Simulation summary

interstitial H in amorphous InGaZnO4 of low density (5.24 g/cm³), 168-atom sample no. 6; DD-PBE0 + transition-state theory with r²SCAN prefactors (remark: a learned potential made the glass; the activation energy is too high, to judge by measurements); log₁₀(D / cm² s⁻¹) at 100 °C for E_F = E_CBM, including trapping at q = -1: -26.2; log₁₀(D / cm² s⁻¹) at 200 °C for E_F = E_CBM, including trapping at q = -1: -21.0; log₁₀(D / cm² s⁻¹) at 300 °C for E_F = E_CBM, including trapping at q = -1: -17.5; log₁₀(D / cm² s⁻¹) at 400 °C for E_F = E_CBM, including trapping at q = -1: -15.1